compound, space group, case, method, result, measured
Ga₂AlAs₃, P3m1, "biaxially strained by +3% in the (0001) plane, cell otherwise fixed", PET-OMAD-S+D3(BJ) (machine-learned potential), lowest zone-center optical phonon frequency (negative if imaginary) 53.96 cm^-1, -
BaNa₂S₂, P3̄m1, -, r2SCAN+D3(BJ), lowest zone-center optical phonon frequency (negative if imaginary) 108.6 cm^-1, -
InGa₂As₃, Imm2, -, DFT-PBEsol, lowest zone-center optical phonon frequency (negative if imaginary) 58.09 cm^-1, -
ZrTi2N3, P2/m, -, PET-OMAD-S (machine-learned potential), lowest zone-center optical phonon frequency (negative if imaginary) 156.6 cm^-1, -
CdHgTe2, P3m1, at 1 GPa, DFT-PBEsol, lowest zone-center optical phonon frequency (negative if imaginary) 19.82 cm^-1, -
Si₂CGe, P3m1, -, DFT (LDA), lowest zone-center optical phonon frequency (negative if imaginary) 115.8 cm^-1, -
CsRbSnCl₆, F4̄3m, -, DFT-PBE, "lowest zone-center optical phonon frequency (negative if imaginary) 25.92 cm^-1; orientationally averaged electronic relative permittivity ε_r,∞ 2.746; static refractive index n(0) averaged over directions 1.657; optical birefringence (extraordinary minus ordinary) 0.000", -
ordered Mg₀.₅Zn₀.₅Cl₂, C2/m, "biaxially strained by +1.6% in the (100) plane, cell otherwise fixed", PBE+D3(BJ), lowest zone-center optical phonon frequency (negative if imaginary) 87.22 cm^-1, -
Li₄HfCO₆, C2, -, MACE-MPA-0 (machine-learned potential), lowest zone-center optical phonon frequency (negative if imaginary) -74.72 cm^-1, -
SrSn₃Te₄, Pm3̄m, -, SevenNet-0 (machine-learned potential), lowest zone-center optical phonon frequency (negative if imaginary) -41.12 cm^-1, -
Cs₂PbPBr, Cmmm, -, PET-OMAD-S (machine-learned potential), lowest zone-center optical phonon frequency (negative if imaginary) 14.51 cm^-1, -
AgBr, F4̄3m, (001) in-plane biaxial strain of +1%, DFT-PBE, lowest zone-center optical phonon frequency (negative if imaginary) 93.10 cm^-1, -
K₂CdSiSe₄, I4̄, "+1.5% strain along [110], no Poisson relaxation", DFT-PBE, lowest zone-center optical phonon frequency (negative if imaginary) 36.65 cm^-1, -
B1 NaBr, -, (111) in-plane biaxial strain of +0.75%, DFT-PBE, "lowest zone-center optical phonon frequency (negative if imaginary) 121.8 cm^-1; orientationally averaged electronic relative permittivity ε_r,∞ 2.825; static refractive index n(0) averaged over directions 1.681; optical birefringence (extraordinary minus ordinary) -0.003", "unstrained NaBr (Fm-3m): refractive index = 1.613 (extrapolated to infinite wavelength); unstrained NaBr (NaCl structure, Fm-3m): electronic permittivity = 2.6 (290 K)"
trigonal BaSi₂, P3̄m1, +4.5% shear deformation between [112̄0] and [0001], PBE+D3, lowest zone-center optical phonon frequency (negative if imaginary) 119.6 cm^-1, -
ordered InTe₀.₅Se₀.₅, -, "sheet, biaxially strained in plane by +2%", PBE+D3(BJ), lowest zone-center optical phonon frequency (negative if imaginary) 26.89 cm^-1, -